- La2Ni3Cu (Fmmm): r2SCAN compression modulus 86 GPa
- cubic As1 La4 S3 (Pm3̄m): r2SCAN+rVV10 compression modulus 83 GPa
- orthorhombic Al2 Co1 O8 Te1 (Cmmm): r2SCAN+U compression modulus 227 GPa
- La2Cu3Al5 (Ibam): r2SCAN compression modulus 87 GPa